β-Si3N4(0001) with mixed OH/NH termination (6.0 and 6.0 groups per nm², respectively), reaction O-H* + HfI4 → O-HfI3* + HI, cell footprint 1.50 nm² by ωB97M-V//r2SCAN+rVV10 (remark: r2SCAN+rVV10 missed its lab check on barriers; a lower path may exist; the slab has a lower form) → transition-state energy relative to the separated reactants 0.01 eV
amorphous indium zinc oxide with an atomic In:Zn ratio of 1:3, O atom (bonded to 1 In and 2 Zn at 1.89 to 2.12 Å), defect-free quenched configuration #4 by HSE06 on r2SCAN geometries (remark: such values missed their lab check; a learned potential made the glass) → ¹⁷O quadrupolar coupling constant C_Q -3.89 MHz
adsorbate-free Ru(0001) against model SiOCH (methylated a-SiO2, 2.8 Si-bound CH3 and 1.4 OH per square nanometre), initial uptake of (2,4-dimethylpentadienyl)(ethylcyclopentadienyl)ruthenium after the inhibitor acetylacetone (enol) (100 Pa; a layer with a one-molecule gap in each cell wherever it stays), precursor pressure at the surface 10 Pa by transition-state theory on r2SCAN+rVV10 (no better than guessing on published processes) (remark: this method missed its lab check on sticking probabilities; first steps on ideal surfaces, not a film's selectivity; one patch of a glass that a learned potential made; the slab may have a lower form; this approach missed its lab check on selectivity; uptake on Ru(0001) may be too high; uptake on SiOCH may be too low) → base-10 logarithm of the uptake rate on Ru(0001) relative to SiOCH at 250 °C 11.0, base-10 logarithm of the uptake rate on Ru(0001) relative to SiOCH at 350 °C 9.2
polar o-HfO2 co-doped on the cation sublattice with La (12.5%) and Nb (12.5%), unstressed, one Hf24La4Nb4O64 special quasi-random structure, single-domain, long axis labelled 1, positive 3 along the polarization relative to the fluorite parent phase by PBEsol (remark: not checked against measurements) → elastic stiffness constant C11 241 GPa, elastic stiffness constant C22 345 GPa, elastic stiffness constant C33 293 GPa, elastic stiffness constant C23 115 GPa, elastic stiffness constant C13 61 GPa, elastic stiffness constant C12 106 GPa
H at an O vacancy site in amorphous Ga Zn oxide with Ga and Zn in the atomic ratio 2:1, no. of sampled sites that can trap electrons: 24, Fermi level position: CBM by HISS (remark: a learned potential made the glass; not checked against measurements) → fraction of sites where charge state -1 has the lowest formation energy 58 %, fraction of sites where charge state +1 has the lowest formation energy 42 %
3C-SiC (F-43m), Nb on C's site, charge +1, Nb relaxed off the site by r2SCAN + T-matrix (remark: not checked against measurements; the defect's scattering is probably a little low; a weak resonance can come from the cell's size) → phonon-scattering resonance frequency f_res 4.1 THz
oxygen vacancy near the interface of silicon (001) with HfO2, 2.7 Å into the amorphous HfO2 from interface 1, the upper (001) face of Si against HfO2, at a site bonded to 3 Hf, Fermi level at the VBM of Si, against O2 molecules by HSE06 (remark: one site in one model; a nearby site is lower; a lower state of another sort isn't counted; not converged with the cell's size; a lower structure may be missing; not checked against measurements) → defect formation energy E_f for q = +2 3.40 eV
gaseous RuO, name: ruthenium monoxide by r2SCAN-D4//ωB97X-D3(BJ) (remark: not checked against measurements; a ground state's spin is unsure) → adiabatic ionization energy 9.14 eV
AlMe2Cl adsorbed on fluorinated anatase TiO2(001), with 4.7 terminal F per nm², adsorbed without dissociation, 0.78/nm² by RPBE-D3//r2SCAN+rVV10 (remark: not checked against measurements; the real surface's reconstruction is left out; counts from the monomer, though the vapour can be largely dimers) → ΔE_ads (negative means binding) -1.15 eV
isolated O adatom on an unsupported 1T-ZrSe2 monolayer by rev-vdW-DF2 (remark: the same atoms are lower as another defect; a lower state was found; not checked against measurements) → formation energy for charge state q = 0, with O2 gas as the source 0.82 eV
amorphous gallium zinc oxide with an atomic Ga:Zn ratio of 5:1, O atom (bonded to 2 Ga and 1 Zn; 3.22 Å from the defect) at an O vacancy (charge 0; the missing O was bonded to 3 Ga; nearest metals Ga at 1.5 Å, Ga at 1.9 Å, Ga at 2.5 Å, Ga at 3.1 Å and Ga at 3.5 Å) by HSE06 on r2SCAN geometries (remark: such values missed their lab check; a learned potential made the glass) → ¹⁷O quadrupolar coupling constant C_Q 4.85 MHz
a parallel bilayer of HfSe2 on ZrSe2 in AbC AbC stacking, sites lettered from the bottom, anions in capitals, strained to a common lattice by optB86b-vdW (remark: not checked against measurements) → E_VBM − E_vac (top side) -5.600 eV, conduction band edge with respect to the vacuum level above the slab -5.285 eV
homogeneous gas reaction of MoO3 with CO yielding MoO2 and CO2 by transfer of an oxygen atom by ωB97X-D3(BJ) → triplet-path activation entropy from the free reactants (298 K, 1 bar) -116.5 J/(mol K), zero-point correction to the triplet barrier height measured from the separated reactants 1.0 kJ mol⁻¹
elementary step CH2CH* + * → CH2* + CH* on Ru(0001) by harmonic transition-state theory on r2SCAN+rVV10//rev-vdW-DF2 (remark: the same calculation in rev-vdW-DF2 missed its lab check on barriers) → log10 of the forward rate coefficient in s⁻¹ at 200 °C 2.9, log10 of the forward rate coefficient in s⁻¹ at 300 °C 4.8, log10 of the forward rate coefficient in s⁻¹ at 400 °C 6.1, log10 kb (s⁻¹ per site, unit coverages) at 300 °C -0.3
elementary step cyclo[CCH(O)CH2CH2CCHCH2CH2]* → cyclo[CCH(O)CH2CH2CCHCH2CH]* + H* on the Ir(111) surface by rev-vdW-DF2 (remark: not checked against measurements) → energy of reaction with all species adsorbed separately -0.62 eV
monoclinic HfO2, pair made of tin on the hafnium site and nitrogen at an interstitial site (Sn(Hf)–N(i)), charge +2, C1 symmetry, atom: the defect's N, with 2 O and 4 Hf as neighbours by r²SCAN → highest single-atom vibrational wavenumber with all other atoms frozen 918 cm^-1, middle principal Einstein frequency of the atom with the rest of the lattice held fixed 762 cm^-1, Einstein-oscillator wavenumber ν̃_E for one atom vibrating along its axis of smallest force constant in an otherwise rigid lattice 295 cm^-1